Formula  Symmetry  Case  Functional  Remark  γ_surf [J/m^2]  measured
AuPd(110) slab  Pm-3m, #221  9.1 Å thick film  rev-vdW-DF2  doubtful: it includes the strain energy of another functional's geometry  1.49  -
wurtzite MgTe  P63mc  (11-20) surface, 6.8 Å film  MACE-MPA-0 (machine-learned potential)  -  0.30  -
titania (TiO2)  P6_222, #180  (11-20) slab, 9.5 Å thick film  DFT (PBE)  doubtful: it includes the strain energy of another functional's geometry  0.67  TiO2 (rutile, P42/mnm): mean surface energy 2.2 J/m² (surface enthalpy)
WMo2  I4/mmm  (110) surface, 6.7 Å film  SevenNet-l3i5 (machine-learned potential)  -  2.61  -
hexagonal close-packed zirconium(0001) slab  -  7.8 Å thick film  PET-MAD-S 1.6 (machine-learned potential)  -  1.79  Zr (α (hcp), P63/mmc): mean surface energy 1.9 J/m²
NiCuSrAs2(100) slab  I-4m2, #119  6.2 Å thick film  DFT (LDA)  doubtful: it includes the strain energy of another functional's geometry  1.15  -
PbGe(11-20) slab  P3m1, #156  5.8 Å thick film  DFT (PBEsol)  -  0.37  -
AlN  Fm-3m  (110) surface, 15.7 Å film  DFT (PBE)  doubtful: it includes the strain energy of another functional's geometry  3.17  -
FeCoB  Fmmm  (110) surface, 7.1 Å film  DFT (r2SCAN)  doubtful: it includes the strain energy of another functional's geometry  2.62  -
Pb2SnSe2Te  Imm2  (010) surface, 12.4 Å film  AM05  doubtful: it includes the strain energy of another functional's geometry  0.15  -
ScTe2Sb3Se(11-20) slab  R3m, #160  10.4 Å thick film  DFT (PBE)  -  0.14  -
ScInN2  P4/mmm  (110) surface, 9.2 Å film  WC  doubtful: it includes the strain energy of another functional's geometry  1.08  -
Fe  Fm-3m  (001) surface, 13.6 Å film  PET-OMat-S (machine-learned potential)  -  2.59  Fe (Im-3m): mean surface energy 2.17 J/m²
CuNi(001) slab  C2/m, #12  8.4 Å thick film  r2SCAN+rVV10  doubtful: it includes the strain energy of another functional's geometry  2.40  -
face-centered cubic gold(110) slab  -  13.2 Å thick film  MACE-MPA-0 (machine-learned potential)  -  0.91  Au (fcc, Fm-3m): mean surface energy 1.4 J/m²
Al2Ni2CoTi(010) slab  Amm2, #38  4.0 Å thick film  DFT (PBEsol)  -  1.85  -
Al2Ru(10-10) slab  P-3m1, #164  19.8 Å thick film  DFT (PBE)  doubtful: it includes the strain energy of another functional's geometry  1.59  -
TiZr2N3(001) slab  Immm, #71  9.4 Å thick film  DFT (PBEsol)  -  2.86  -
TlAs  F-43m  (110) surface, 11.2 Å film  DFT (r2SCAN)  doubtful: it includes the strain energy of another functional's geometry  0.38  -
AlNi2Mn(110) slab  Fm-3m, #225  8.1 Å thick film  DFT (PBEsol)  -  2.02  -
TaTiS2(100) slab  Imm2, #44  9.8 Å thick film  DFT (PBE)  -  1.53  -
Mo3NbTa(11-20) slab  R3m, #160  4.5 Å thick film  revPBE  doubtful: it includes the strain energy of another functional's geometry  2.69  -
rubidium hexafluoronickelate(IV) (Rb2NiF6)  Fm-3m, #225  (110) slab, 5.9 Å thick film  PET-OMAD-S (machine-learned potential)  -  0.17  -
mattagamite (cobalt ditelluride)  -  (001) slab, 5.9 Å thick film  DFT (PBE)  -  0.55  -
vacancy-ordered double perovskite cesium tin(IV) bromide(111) slab  -  18.7 Å thick film  DFT (PBEsol)  -  0.07  -
vanadium disulfide (VS2)  P4_2/mnm, #136  (100) slab, 11.3 Å thick film  DFT (PBEsol)  -  0.54  -
Ge2STe  Cm  (010) surface, 6.0 Å film  PET-MAD-S 1.6 (machine-learned potential)  -  0.39  -
TaNbN2  Imm2  (100) surface, 4.4 Å film  DFT (PBE)  -  2.99  -
BiRbO2(001) slab  C2/c, #15  7.6 Å thick film  r2SCAN+D3(BJ)  -  0.45  -
TaNO(100) slab  C2/m, #12  18.7 Å thick film  DFT (PBEsol)  -  1.07  -
Na3LiS4  P-6m2  (11-20) surface, 10.8 Å film  PET-OMAD-S (machine-learned potential)  -  0.37  -
hcp strontium(10-10) slab  P6_3/mmc, #194  7.2 Å thick film  DFT (PBE)  doubtful: it includes the strain energy of another functional's geometry  0.36  -